Formula & Symmetry & Functional & Remark & Result \\
\hline
Na$_6$OCl$_4$ & R$\bar{3}$c & r²SCAN & - & hole mass (along c) 0.93 m_e \\
La$_3$Pt$_4$Zn$_7$ & C2/m & r²SCAN & metallic, and in good metals electrons carry most of the heat & bulk over shear modulus 4.05; longitudinal sound speed 3.56 km/s; transverse sound speed 1.53 km/s; mean sound speed 1.73 km/s; Debye temperature 193 K; minimum lattice thermal conductivity 0.52 W/(m K) \\
Sc6Rh5Ga & Immm & r²SCAN & - & formation energy -1.0 eV per atom \\
Sc5P4Se & I4/m & r²SCAN & - & field gradient Vzz (P) -0.72 ×10²¹ V/m²; field gradient's asymmetry (P) 0.09; field gradient Vzz (Se) -1.80 ×10²¹ V/m²; field gradient's asymmetry (Se) 0.00 \\
SnIrSe & P21/c & r²SCAN & - & shear modulus 79.8 GPa; Young's modulus 199 GPa; Poisson ratio 0.25; density 10.6 g/cm³; hydrostatic bulk modulus 131 GPa; universal anisotropy index 0.37 \\
Ca$_2$PdZn$_{16}$ & R3m & r²SCAN & - & plasma frequency 4.38 eV; rms Fermi velocity 6.36 ×10⁵ m/s; resistivity times mean free path 17.5 ×10⁻¹⁶ Ω m²; lowest plasma frequency 4.12 eV; highest plasma frequency 4.87 eV; resistivity times mean free path along best axis 14.4 ×10⁻¹⁶ Ω m² \\
LaY$_4$Sc & C2/m & r²SCAN & - & electrons outside the atoms per formula unit 0.17 \\
Sc$_2$PdSn & P2$_1$/m & r²SCAN & - & interband ε2 (3 eV) 10; interband ε2 (5 eV) 9.8 \\
Zn2In3 & P63/mmc & r²SCAN & - & volume 22 Å³ per atom \\
Zr2FeGe2 & P4/mbm & r²SCAN & - & mean Bader basin volume (Zr) 15.1 Å³; mean Bader basin volume (Fe) 16.4 Å³; mean Bader basin volume (Ge) 20.3 Å³ \\
Pt2NbGe & Pmma & r²SCAN & - & plasma frequency 4.30 eV; rms Fermi velocity 4.51 ×10⁵ m/s; resistivity times mean free path 13.4 ×10⁻¹⁶ Ω m²; lowest plasma frequency 3.39 eV; highest plasma frequency 4.97 eV; resistivity times mean free path along best axis 10.0 ×10⁻¹⁶ Ω m² \\
Zr$_3$Rh$_7$Si$_4$ & C2/m & r²SCAN & - & volume 15 Å³ per atom \\
Ag$_2$Al$_3$ & R$\bar{3}$m & r²SCAN & - & interband ε2 (3 eV) 13; interband ε2 (5 eV) 2.8 \\
LaY2Pd9 & P4/mmm & r²SCAN & - & permittivity at 633 nm (ε1) 17; permittivity at 633 nm (ε2) 14 \\
Nb$_3$SI$_3$Br$_3$Cl & P3m1 & r²SCAN+rVV10 & - & quadrupole coupling size (S) 4.66 MHz; highest NQR line (S) 2.33 MHz; field gradient Vzz (I) -27.3 ×10²¹ V/m²; field gradient's asymmetry (I) 0.84; quadrupole coupling size (I) 454 MHz; highest NQR line (I) 123 MHz \\
Ta3NbS6 & P6322 & r²SCAN & - & nearest neighbours (Ta–S) 2.47 Å; nearest neighbours (Nb–S) 2.52 Å \\
YHfNi$_2$P$_2$ & P6$_3$/mmc & r²SCAN & - & reflectance (450 nm) 35 %; reflectance (550 nm) 32 %; reflectance (633 nm) 48 %; reflectance (650 nm) 49 % \\
Sr5Ag2O8 & I4/mmm & r²SCAN & - & elastic constant (C11) 155 GPa; elastic constant (C12) 125 GPa; elastic constant (C13) 34.9 GPa; elastic constant (C33) 195 GPa; elastic constant (C44) 27.8 GPa; elastic constant (C66) 85.4 GPa \\
Sr$_2$Ag$_2$NpS$_5$ & C2/m & r²SCAN & - & sizes of spin moments (with spin-orbit coupling, Np) 2.81 μB \\
NbAlB$_4$ & P6/mmm & r²SCAN & - & nearest neighbours (B–B) 1.73 Å; nearest neighbours (Al–B) 2.37 Å; nearest neighbours (Nb–B) 2.49 Å \\
Ti4WC4N & R-3m & r²SCAN & - & states at Fermi level with spin-orbit coupling 0.33 per eV per atom; cohesive energy with spin-orbit coupling 7.14 eV/atom \\
RhPdZnIn & Pmmm & r²SCAN & - & electrons per atom (filled shells, Rh 4d) 8.6; band centre from the Fermi level (filled shells, Rh 4d) -2.33 eV; electrons per atom (filled shells, Pd 4d) 9.4; band centre from the Fermi level (filled shells, Pd 4d) -3.43 eV; electrons per atom (filled shells, Zn 3d) 10; band centre from the Fermi level (filled shells, Zn 3d) -7.41 eV \\
C$_2$H$_6$Cl$_4$STe & P2$_1$/c & r²SCAN+rVV10 & - & electrons per atom (filled shells, C 2p) 3.4; band centre from the valence band top (filled shells, C 2p) -4.78 eV; electrons per atom (filled shells, H 1s) 0.6; band centre from the valence band top (filled shells, H 1s) -4.92 eV; electrons per atom (filled shells, Te 5s) 1.9; band centre from the valence band top (filled shells, Te 5s) -10.89 eV \\
SrRhGeN & P4/nmm & r²SCAN & - & permittivity at 633 nm (ε1) 6.3; permittivity at 633 nm (ε2) 12 \\